DFT results

UIrSi [Pnma] | LDA | density of electronic states g(E) within roughly 0.4 eV on either side of the Fermi level: 1.826 states/eV per atom | degree of spin polarisation around E_F: 36.88 % | maximum site-projected spin moment: 0.891 Bohr magnetons
Pd5GeP [P4/mmm] | PET-OMAD-S (machine-learned potential) | cell volume per atom: 14.6 Å3/atom
Sn2GeS6 [R-3], at a pressure of 1 GPa | rev-vdW-DF2 | directional harmonic mean hole mass ⟨1/m_h*⟩⁻¹: 0.721 m_e
Fe6Co2PtNi [P4mm] | rVV10 | density of electronic states g(E) within roughly 0.2 eV on either side of the Fermi level: 0.890 states/eV per atom | degree of spin polarisation around E_F: -38.91 % | maximum site-projected spin moment: 2.789 Bohr magnetons
TiMnPt2 [P4/mmm], in the unit cell of ZrMnPt2 | WC | theoretical band gap: 0.00 eV
Zn7HgSe7Te [P3m1], -2% [0001] uniaxial strain | PBE0 | theoretical direct band gap: 1.930 eV
nickel(II) tungstate [P2/c], uniaxial strain ∥ [010]: +4.5%, transverse dimensions constant | PBEsol+DMFT | maximum long-time d-shell magnetic moment in the paramagnetic phase: 1.873 Bohr magnetons | largest instantaneous d-shell magnetic moment: 1.911 Bohr magnetons
cadmium germanium nitride [I-42d] | PBEsol | cell volume per atom: 13.0 Å3/atom
Ti3Ge [Pm-3n] | PBEsol (remark: without LO-TO splitting) | maximum zone-center phonon frequency (no LO-TO splitting): 331 cm-1
Be2Hg2ZnTe5 [I-4m2] | PBEsol (remark: doubtful) | mean high-frequency relative permittivity: 11.64 | orientationally averaged refractive index in the long-wavelength limit: 3.412
CuZn5O6 [P3m1] | BLYP (remark: doubtful) | enthalpy of formation: -1.41 eV atom⁻¹
AgAlO2 [Pna21] | r²SCAN | 50th-percentile optical transition energy: 8.409 eV